[LDA (VWN)] Fe1 Pt1 Rh1 (I4mm) (remark: not the ground state): magnetic moment = 0.92 Bohr magnetons per atom